According to r²SCAN+rVV10, MgBe2Te3 (Cc) has a density of 4.56 g/cm³, an energy above competing phases of 44 meV/atom and a cohesive energy of 3.44 eV/atom.
According to r²SCAN+rVV10, Hg2InBi5 (Cm) has a density of 10.91 g/cm³, an energy above competing phases of 118 meV/atom, a cohesive energy of 2.00 eV/atom and a states at Fermi level of 0.34 per eV per atom.
At the r2SCAN level, Tm2AlC (P63/mmc) shows a density of 7.54 g/cm³, an energy above competing phases of 179 meV/atom and a states at Fermi level of 0.57 per eV per atom.
According to r²SCAN+rVV10, ordered Sn0.5Ge0.5Te (Pm) has a density of 6.15 g/cm³, an energy above competing phases of 34 meV/atom and a cohesive energy of 3.28 eV/atom.